V_Si near the fully strained Si0.5Ge0.5/Si(001) heterointerface, 2.1 Å into the Si0.5Ge0.5 from interface 1, at a site bonded to 1 Ge + 3 Si by DFT-HSE06 (remark: one site in one model; this method missed its lab check) => (0/-1) charge transition level above the VBM of Si0.5Ge0.5 0.35 eV, trap depth below the Si0.5Ge0.5 conduction band edge, 0/-1 transition 0.38 eV, energy of the 0/-1 charge transition level above the valence-band maximum of silicon 0.86 eV, (0/-1) charge transition level below the CBM of Si 0.26 eV, (-1/-2) charge transition level above the VBM of Si0.5Ge0.5 0.66 eV, trap depth below the Si0.5Ge0.5 conduction band edge, -1/-2 transition 0.07 eV